{"formula": "SrPt₄Ga₂", "sg": "P4₂/mnm, tetragonal", "xc": "r²SCAN", "lattice parameter a [angstrom]": 7.870, "cell parameter along the c axis [angstrom]": 4.002, "mass density [g cm⁻³]": 13.50, "average nearest-neighbor distance [angstrom]": 2.625, "separation of the closest pair of atoms [angstrom]": 2.554}
{"formula": "GdH₂O₂Cl", "sg": "P2₁/m, monoclinic", "case": "Hf(Gd), 1 out of 4", "xc": "PBEsol", "lattice parameter a [angstrom]": 6.185, "cell length b [angstrom]": 3.594, "cell parameter along the c axis [angstrom]": 6.484, "average distance from the dopant site to its 6 nearest neighbors [angstrom]": 2.189, "lattice volume change on a per-atom basis [%]": -1.707}
{"formula": "Hf₄FeP", "sg": "P4/mcc, tetragonal", "case": "C(P), 1 out of 4", "xc": "r²SCAN", "lattice parameter a [angstrom]": 6.162, "cell parameter along the c axis [angstrom]": 5.567, "average distance from the dopant site to its 10 nearest neighbors [angstrom]": 2.678, "lattice volume change on a per-atom basis [%]": -2.192}
{"formula": "Hf2RuSi2", "sg": "P4/mbm", "xc": "r²SCAN", "lattice parameter a [angstrom]": 6.279, "cell parameter along the c axis [angstrom]": 4.101}
{"formula": "SnPtS₃Se", "sg": "Cm, monoclinic", "case": "Sb(Se) (next to 3 Sn), 1 out of 6", "xc": "r2SCAN+D3(BJ)", "lattice parameter a [angstrom]": 13.29, "cell length b [angstrom]": 3.629, "cell parameter along the c axis [angstrom]": 12.63, "average distance from the dopant site to its 3 nearest neighbors [angstrom]": 2.899, "lattice volume change on a per-atom basis [%]": 0.933}
{"formula": "Fe₂Co₅Ge", "sg": "Pbam, orthorhombic", "case": "Si(Ge), 1 out of 4", "xc": "r²SCAN", "lattice parameter a [angstrom]": 4.853, "cell length b [angstrom]": 9.530, "cell parameter along the c axis [angstrom]": 3.903, "average distance from the dopant site to its 12 nearest neighbors [angstrom]": 2.530, "lattice volume change on a per-atom basis [%]": -0.868}
{"formula": "Ta3B2", "sg": "P4/mbm", "case": "Zr substituting for Ta (12-fold site), 1 in 24", "xc": "r²SCAN", "lattice parameter a [angstrom]": 6.197, "cell parameter along the c axis [angstrom]": 3.293, "average distance from the dopant site to its 12 nearest neighbors [angstrom]": 2.742, "lattice volume change on a per-atom basis [%]": 0.673}
{"formula": "WFeCo2", "sg": "P4/mmm", "case": "Au substituting for Fe, 1 in 8", "xc": "r²SCAN", "lattice parameter a [angstrom]": 3.571, "cell parameter along the c axis [angstrom]": 3.614, "average distance from the dopant site to its 12 nearest neighbors [angstrom]": 2.605, "lattice volume change on a per-atom basis [%]": 2.082}